When hexagonal SrMgGa4 in P6/mmm is calculated with PBEsol, the lowest zone-centre optic mode frequency (negative when imaginary) is 70.87 cm-1.

We ran PBEsol on monoclinic KNaZnSe2 in C2/c and found that its volume is 27.5 Å3/atom.

When the point defect Pd_Ag in tetragonal CaAg2O4 in I4_1/a (1 in every 8 substituted) is calculated with SCAN+rVV10, the M_tot per cell is 1 Bohr magnetons and the maximum local spin moment is 0.504 Bohr magnetons.

When the neutral point defect C_i in rhombohedral Ti4SnTe8 in R-3m (26 atoms per supercell) is calculated with vdW-DF2 (remark: doubtful), the M_tot per cell is 0.001 Bohr magnetons and the maximum local spin moment is 0.006 Bohr magnetons.

We ran HSE06 on the neutral point defect V_Rh in tetragonal Rh2Pt3 in I4/mmm (Rh-rich environment, 45 atoms per supercell) (remark: doubtful: it includes the strain energy of another functional's geometry) and found that its E_form is 0.81 eV.

When Ca4BiTe2Br in I4/mmm is calculated with HISS+SOC, the calculated bandgap energy is 1.69 eV.

When the (100) face of monoclinic CoVO4 in C2/m (film thickness 5.5 Å) is calculated with r2SCAN, the ionization energy is 7.71 eV.

We ran HISS on the (110) surface of Fe2PtPd in P4/mmm (3.8 Å film) (remark: doubtful: it includes the strain energy of another functional's geometry) and found that its surface energy γ is 1.68 J/m2.